Computed values

gallium(III) arsenide, Ga-site Mg next to As-site O, charge state -2, Cs symmetry / r²SCAN / mean bond length d_O–Ga from the defect O to its 2 nearest Ga atoms (64-atom host supercell, 1×1×1 k-mesh): 1.919 Å / Mg–O bond length at the defect (64-site supercell, single k-point): 2.003 Å / total spin moment m_spin: 0 Bohr magnetons